Calculated properties

crystal; symmetry; functional; result
In5YSr4; P4/mmm; r2SCAN; "unscreened plasma energy of the conduction electrons 4.57 eV; minimum unscreened plasma energy over polarizations 3.62 eV; ħω of the lowest plasmon 10.63 eV; −Re(ε)/Im(ε) at a wavelength of 633 nm 0.46; solar absorptance of an opaque sample 37 %; visible light transmission (VLT) through a 10 nm film 31 %"
Ir3Y2Si; P63/mmc; r2SCAN; "unscreened plasma energy of the conduction electrons 3.37 eV; minimum unscreened plasma energy over polarizations 2.65 eV; ħω of the lowest plasmon 17.18 eV; solar absorptance of an opaque sample 43 %; visible light transmission (VLT) through a 10 nm film 25 %; spectral extent of optical hyperbolicity 0.00 eV"
Al3PdY; Pnma; r2SCAN; "unscreened plasma energy of the conduction electrons 3.82 eV; minimum unscreened plasma energy over polarizations 2.35 eV; ħω of the lowest plasmon 15.03 eV; −Re(ε)/Im(ε) at a wavelength of 633 nm 0.03; solar absorptance of an opaque sample 42 %; visible light transmission (VLT) through a 10 nm film 25 %"
In3PtNi2Mg3; P-62m; r2SCAN; "unscreened plasma energy of the conduction electrons 4.73 eV; minimum unscreened plasma energy over polarizations 4.32 eV; ħω of the lowest plasmon 12.58 eV; −Re(ε)/Im(ε) at a wavelength of 633 nm 0.11; solar absorptance of an opaque sample 35 %; visible light transmission (VLT) through a 10 nm film 23 %"